With r²SCAN, we obtain for intermetallic FeNi3Pt (P-1, triclinic) a magnetic moment on the iron atom of 3.15 Bohr magnetons and a magnetic moment on the platinum atom of 0.38 Bohr magnetons.

Calculations on K4FeP2S8 (P-1, triclinic) with r2SCAN+rVV10 yield a magnetic moment on the iron atom of 1.94 Bohr magnetons.

Calculations on intermetallic Sr4ZnGa (P4/mmm, tetragonal) with r2SCAN+rVV10 yield a magnetic moment on the zinc atom of -0.05 Bohr magnetons and a magnetic moment on the gallium atom of 0.09 Bohr magnetons.

With r2SCAN+rVV10, we obtain for Rb2YNpSe4 (rubidium yttrium neptunium selenide) (P2/m, monoclinic) a magnetic moment on the neptunium atom of 3.74 Bohr magnetons.

With r²SCAN, we obtain for intermetallic NiRh5Ga4 (P4/mmm, tetragonal) a magnetic moment on the nickel atom of 1.07 Bohr magnetons.

With r2SCAN+rVV10, we obtain for C5H9EuN2O8 (C222_1, orthorhombic) a magnetic moment on the europium atom of 5.96 Bohr magnetons.

With r²SCAN, we obtain for Eu2YbTaO6 (europium ytterbium tantalum oxide) (C2/m, monoclinic) a magnetic moment on the europium atom of 6.58 Bohr magnetons and a magnetic moment on the ytterbium atom of -0.59 Bohr magnetons.

With r²SCAN, we obtain for intermetallic Ni2PtIn (I-4m2, tetragonal) a magnetic moment on the platinum atom of 0.10 Bohr magnetons.

Calculations on Cs2KNpCl6 (cesium potassium neptunium chloride) (R-3m, rhombohedral) with r2SCAN+U yield a magnetic moment on the neptunium atom of 3.69 Bohr magnetons.

Calculations on HgPuO4 (P21/c) with r2SCAN+U yield a magnetic moment on the plutonium atom of 1.88 Bohr magnetons.

Calculations on Na3Bi2MnS6 (sodium bismuth manganese sulfide) (C2/m, monoclinic) with r²SCAN yield a magnetic moment on the manganese atom of 3.78 Bohr magnetons.

With r2SCAN+U, we obtain for LiBaCeCl6 (P-31c) a magnetic moment on the cerium atom of 0.99 Bohr magnetons.